Computed values

TiV₂O₄ (space group Pnma) by r2SCAN+U => compression modulus 119 GPa
Ir₂VO₇ (space group P-1) by r2SCAN+rVV10 => maximum local magnetic moment 0.31 μB, saturation magnetic polarisation J_s 0.00 T, absolute spin polarisation at the Fermi level 0.00 %, energy advantage of parallel spin alignment over the best alternative arrangement -19 meV per magnetic atom
Sc₂Fe₃Si (space group P6₃/mmc), (0001)-oriented surface by GGA-PBEsol => specific surface energy 2.3 J/m^2
Sn2O (space group P-1) by r2SCAN+rVV10 => net magnetization 0.0 Bohr magnetons per atom
LuCr2Ga4 (space group I4/mmm), (001) surface by r²SCAN => specific surface energy 1.1 J/m^2
Ga5C (space group Aem2) by r²SCAN => cell volume per atom 18 A^3/atom
SrIn₂GeO₆ (space group Cmc2₁) by r²SCAN => ρ_calc 5.71 g cm⁻³, formation energy with respect to competing phases 136 meV/atom, cohesive energy 4.82 eV per atom
RbPO3 (space group Cmcm) by r²SCAN => ρ_calc 3.33 g cm⁻³, formation energy with respect to competing phases 197 meV/atom, cohesive energy 4.78 eV per atom
InZr2SiN5 (space group Pbcn) by r²SCAN => theoretical minimum direct band gap 1.78 eV
InTeSe₂ (space group P4₂2₁2) by r2SCAN+rVV10 => net magnetization 0.0 Bohr magnetons per atom
Zr₂TiN₂ (space group C2/m), (201)-oriented surface by r²SCAN => work function 2.8 eV
Li₂CrO₃ (space group Fddd) by r2SCAN+U => formation energy -2.2 eV per atom
Ba2SrAl2N4 (space group C2/c) by r²SCAN => net magnetization 0.0 Bohr magnetons per atom
ilmenite-type calcium metaplumbate by r²SCAN => formation energy -2.0 eV per atom
Ta₂TcO₇ (space group I-4m2), (103)-oriented surface by r²SCAN => specific surface energy 1.4 J/m^2
Cr₃SiTe₄ (space group Cmmm) by r²SCAN => maximum local magnetic moment 3.15 μB, saturation magnetic polarisation J_s 0.14 T, absolute spin polarisation at the Fermi level 31 %
Pa2CoAl3 (space group P63/mmc), no spin by r²SCAN => formation energy -0.3 eV per atom
Mn₂Ga (space group I4/mmm) by r²SCAN => maximum local magnetic moment 3.68 μB, saturation magnetic polarisation J_s 0.00 T, absolute spin polarisation at the Fermi level 0.00 %, energy advantage of parallel spin alignment over the best alternative arrangement -24 meV per magnetic atom [experiment: Mn2Ga (phase not stated): saturation magnetisation = 0.59 T (298 K)]
Sc₂InN₂ (space group R3m) by r²SCAN => ρ_calc 5.07 g cm⁻³, formation energy with respect to competing phases 335 meV/atom, cohesive energy 5.42 eV per atom, total density of states (TDOS) at E_F 0.13 per eV per atom
RhZn3As3 (space group R-3) by r2SCAN+rVV10 => formation energy -0.1 eV per atom
AuHfTiO₅ (space group Cmmm) by r2SCAN+U => ρ_calc 8.16 g cm⁻³, formation energy with respect to competing phases 67 meV/atom
FeIr (space group Pm-3m) by r²SCAN => ρ_calc 15.41 g cm⁻³, cohesive energy 6.09 eV per atom, total density of states (TDOS) at E_F 0.24 per eV per atom
SrCuIn5 (space group Cmcm) by r²SCAN => net magnetization 0.0 Bohr magnetons per atom
GeTaSe4 (space group P2/c) by r2SCAN+rVV10 => net magnetization 0.0 Bohr magnetons per atom